Computed values

Ti7CuAl6 in P2/m, Mg substituting for Ti (site 2 of 4), 1 in 14; LDA (remark: doubtful: it includes the strain energy of another functional's geometry); substitution energy 1.09 eV
Y6As2PTe3 in P-1, neutral P-on-As antisite, 36-atom cell, from the pure elements; HSE06 (remark: doubtful: it includes the strain energy of another functional's geometry); energy of formation -0.16 eV
hexagonal CuZn₁₅ in No. 187, neutral v_Zn (site 3 of 5), 48-atom cell; HISS; density of states within about 0.4 eV of the Fermi energy 0.139 states/eV per atom
hexagonal Hf₂Zr₇(101̄0) surface in No. 189, 7.5 Å film; r2SCAN; density of states within about 0.2 eV of the Fermi energy 1.535 states/eV per atom
monoclinic MnBiS₂Br(100) surface in No. 12, 18.7 Å film; PET-OMat-S (machine-learned potential) (remark: not the ground state); γ_surf 0.30 J m-2
rhombohedral KNbO3 in R3m, Mg substituting for Nb, 25% Mg; r2SCAN; a 5.660 Å; c lattice constant 7.085 Å; mean distance between the dopant and its 6 nearest neighbours 2.044 Å; relative change in mean atomic volume 0.729 %
orthorhombic Pb₂Sn₈SeSTe₈ in No. 65; r2SCAN; mean separation ⟨d⟩ between sulfur and its 6 closest neighbors 3.080 Å
monoclinic HfSn₂S₄Se₂ in No. 12, ultrathin sheet, 3 layers; rVV10; EA 5.80 eV
rhombohedral Zr₅S₈ in No. 166, neutral v_Zr (site 2 of 3), 26-atom cell; SG4; density of states within about 0.4 eV of the Fermi energy 0.267 states/eV per atom
monoclinic Zr₂Ti₃Ge₄ in No. 14; LDA; density of states within about 0.4 eV of the Fermi energy 0.634 states/eV per atom
tetragonal TaCu₂Al in No. 123; r2SCAN; volume 13.7 Å^3/atom
tetragonal Li₄Al₃GaSe₈ in No. 119; PET-MAD-S 1.6 (machine-learned potential); polycrystalline transverse sound velocity 2.418 km/s; Debye temperature from elastic constants 282.0 K
monoclinic In₃AlAs₄ in No. 6, Ge_Al (site 1 of 2), 1 in 4; LDA (remark: doubtful: it includes the strain energy of another functional's geometry); substitution energy 1.25 eV
tetragonal NaAuC₂(110) surface in No. 123, 10.5 Å film; PBEsol+D3; VBM depth below vacuum 5.59 eV
tetragonal Pt₂NiCu₃ in No. 141; r2SCAN; a 3.714 Å; c lattice constant 22.06 Å; ρ_calc 13.96 g/cc; mean nearest-neighbour distance 2.569 Å; minimum nearest-neighbour distance 2.559 Å
orthorhombic Li₉Sb₂As in No. 71; mBJ; electron effective mass m* 0.38 m0
orthorhombic CaZnO₂ in No. 62; PBEsol; lowest q = 0 optical phonon frequency ν_opt (minus sign if imaginary) 55.41 1/cm
Cu2C3S3 in P-1, Be substituting for Cu (site 2 of 3), 1 in 8; r2SCAN; substitution energy -0.49 eV
tetragonal Pd₇AlGe₂(100) surface in No. 139, 4.0 Å film; r2SCAN; density of states within about 0.2 eV of the Fermi energy 0.484 states/eV per atom
Pb2Sn4Se5Te in P3m1, In substituting for Sn (site 2 of 4), 1 in 12; TASK (remark: doubtful: the moment doesn't fit the electron count, so bands are partly filled on this k-mesh); total spin moment per cell 0.778 Bohr magnetons; largest on-site spin moment 0.146 Bohr magnetons
orthorhombic Ga₂BN₂P(100) surface in No. 44, 6.4 Å film; HISS; EA 3.07 eV
tetragonal IrIn₆ in No. 123, Ag_Ir, 1 in 4; r2SCAN; density of states within about 0.4 eV of the Fermi energy 0.453 states/eV per atom
monoclinic Hf₂TiSe₄Te₂ in No. 8, ultrathin sheet, 1 layer; r2SCAN+D3(BJ); mean nearest-neighbour distance 2.655 Å; height difference Δz between the highest and lowest atoms 3.398 Å; a 3.758 Å; lattice parameter b 19.58 Å
orthorhombic Ca₂HfZr₃Ir₄ in No. 21; WC (remark: doubtful: it includes the strain energy of another functional's geometry); ΔE_mix vs. I4/mmm CaHf₂Ir₂ and I4/mmm CaZr₂Ir₂ 0.134 meV/atom
orthorhombic LaCoPb₂Si in No. 42; HSE06; density of states within about 0.4 eV of the Fermi energy 0.291 states/eV per atom
tetragonal MgZr₂Ti(110) surface in No. 123, 6.4 Å film; HSE06 (remark: doubtful: it includes the strain energy of another functional's geometry); γ_surf 1.65 J m-2
AgFeAsO4 in I-4; PBEsol; density of states within about 0.4 eV of the Fermi energy 0.232 states/eV per atom; spin polarization P close to the Fermi level -91.99 %; largest on-site spin moment 3.365 Bohr magnetons
Hf2AgCu in P4mm, neutral B interstitial, 32-atom cell; r2SCAN+SOC; density of states within about 0.4 eV of the Fermi energy 0.445 states/eV per atom
rhombohedral AlGaPbBr₆ in No. 146; rev-vdW-DF2; Voigt–Reuss–Hill shear modulus 4.92 GPa; VRH Young's modulus 12.68 GPa; elastic stiffness constant C11 21.10 GPa; elastic stiffness constant C12 7.04 GPa; elastic stiffness constant C13 3.84 GPa; elastic stiffness constant C33 18.81 GPa
hexagonal LaAuSb in No. 194, Pb_Sb, 1 in 12; PET-OMat-S (machine-learned potential); substitution energy 0.84 eV
ZrCrMo5P4 in Amm2; v2-sregTM; net magnetic moment μ 0.18 μB/atom
SrMgAuAg in R3m; PBEsol; density of states within about 0.4 eV of the Fermi energy 0.430 states/eV per atom